NaSbSe₂ (C2/c) was studied in DFT-PBE, where its volume per atom equals 28 Å³ per atom.
MgCs₂GeS₄ (C2) was studied in DFT-PBE, where its formation energy per atom equals -1.1 eV atom⁻¹.
Within PBE linear response, mean field, MoCl₃ (P6₃/mcm) (transition: Néel) is found to have a Néel temperature in the mean-field approximation (linear response) of 516 K.
MnF2 (Pbcn) (transition: Néel) was studied in r2SCAN+U fit to orders, Monte Carlo, where its Néel temperature TN from a fit to the energies of magnetic orderings equals 58 K. Experimentally, MnF2 (rutile, P42/mnm) has a Néel temperature of 67 K.
Within DFT-HSE06, Ba₂I₃Br (C2/m) is found to have a volume per atom of 55 Å³ per atom.
Within B3LYP, Ac2NiMnO6 (R-3) is found to have a maximum local magnetic moment of 2.68 Bohr magnetons, a Js of 0.47 T and an energy change from FM to the most stable non-FM ordering of 30 meV per magnetic atom.
Li4BN2I (I41/amd) was studied in DFT-HSE06, where its computed lowest direct bandgap equals 3.56 eV.
AlSbO₄ (I4₁md) was studied in r2SCAN+rVV10, where its volume per atom equals 10 Å³ per atom.
CdHg₄Pb₂F₁₀ (I4/mmm) was studied in DFT-r2SCAN, where its density ρ equals 8.83 g/cc, its formation energy with respect to competing phases equals 28 meV atom⁻¹ and its E_coh equals 2.97 eV atom⁻¹.
Re₈Mn₇Sr₁₀O₄₄ (P3̄) was studied in r2SCAN+U, where its density ρ equals 5.85 g/cc, its formation energy with respect to competing phases equals 38 meV atom⁻¹ and its N(EF) equals 0.12 per eV per atom.
Within r2SCANh, Sr2HfZrO6 (Fm-3m) is found to have a computed lowest direct bandgap of 4.97 eV, a density ρ of 6.40 g/cc and a formation energy with respect to competing phases of 44 meV atom⁻¹.
Within r2SCAN+U, MnCd₂I₆ (Pm) is found to have a volume per atom of 38 Å³ per atom.
FeSbAs (Pmn2₁) (spin-paired calculation) was studied in DFT-r2SCAN, where its volume per atom equals 17 Å³ per atom.
Within DFT-r2SCAN, Mg(N3)2 (Ama2) is found to have a formation energy per atom of 0.1 eV atom⁻¹.
Within r2SCAN+U, V₅K₃O₁₄ (P31m) is found to have a density ρ of 3.02 g/cc and a formation energy with respect to competing phases of -12 meV atom⁻¹.
Within r2SCAN+rVV10, Ni₂CsAs₂ (I4/mmm) is found to have a density ρ of 5.96 g/cc, a formation energy with respect to competing phases of 18 meV atom⁻¹, an E_coh of 3.80 eV atom⁻¹ and a N(EF) of 0.48 per eV per atom.
FeYbB₄ (Cmmm) was studied in DFT-r2SCAN, where its volume per atom equals 9 Å³ per atom.
CuBS₂ (I4̄2d) was studied in an optimally tuned hybrid (PBE-based, with a spin-orbit correction), where its computed difference between the minimum direct gap and the fundamental gap with the optimally tuned hybrid functional equals 0.00 eV.
cubic PbTiO3 (Pm-3m) was studied in DFT-PBE, where its magnetization M equals 0.0 μB/atom.
Within r2SCAN+D4, ZrV2H4 (I41/a) is found to have a magnetization M of 0.0 μB/atom.
Al₂Co₂Se₂S₃ (C2) was studied in DFT-r2SCAN, where its maximum altermagnetic spin splitting equals 0.26 eV, its mean altermagnetic spin-splitting energy ⟨ΔE⟩ equals 0.050 eV and its E(lowest non-altermagnetic order) − E(lowest altermagnetic order) equals 9.1 meV per magnetic atom.
PbLiCsTe₂ (I4̄m2) was studied in DFT-r2SCAN, where its volume per atom equals 40 Å³ per atom.
ScGd₄N₅ (R3̄m) was studied in DFT-r2SCAN, where its shear modulus of elasticity equals 116 GPa and its modulus of elasticity equals 283 GPa.
Within DFT-r2SCAN, NaLiMg2N2 (P21/m) is found to have a volume per atom of 13 Å³ per atom.
Within DFT-PBE, IrOsTa₂Sb₂ (I4̄2d) is found to have a formation energy per atom of -0.2 eV atom⁻¹.
Si₂As₂Te (Imm2) was studied in DFT-r2SCAN, where its computed band gap equals 0.2 eV.
Within r2SCAN+rVV10, Si₂O₃(OH)₂·2H₂O (Pna2₁) is found to have a magnetization M of 0.0 μB/atom.
Within r2SCAN+D4, (C₂H₃N)₂(I₂) (C2/m) is found to have a computed lowest direct bandgap of 2.60 eV.
Mn2Os (Fd-3m) was studied in DFT-PBE, where its magnetization M equals 0.3 μB/atom.
TlCl₂ (I4₁/a) was studied in DFT-r2SCAN, where its magnetization M equals 0.0 μB/atom.
CrLaLi₃N₃ (R3̄) was studied in DFT-r2SCAN, where its formation energy per atom equals -0.9 eV atom⁻¹.
Within r2SCAN+rVV10, AlInF₄ (P4/mbm) is found to have a computed band gap of 3.3 eV.